DFT results

| Compound | System | Method | Remark | Stable charge across the gap of amorphous InGaZnO4 [e] |
|---|---|---|---|---|
| H interstitial at the a-SiO₂/a-InGaZnO₄ interface, structural model 2 | 0.8 Å into the amorphous InGaZnO4 from interface 2, bonded to 1 O at charge +1, bonded to 1 Ga + 1 In at charge -1 | HISS | one site in one model; shallow levels aren't counted | 1 |
| O vacancy with added H and F near the interface of amorphous Al₂O₃ on amorphous InGaZnO₄ | 6.4 Å into the amorphous InGaZnO4 from interface 1 | DFT-HSE06 | one site in one model; shallow levels aren't counted | 2 |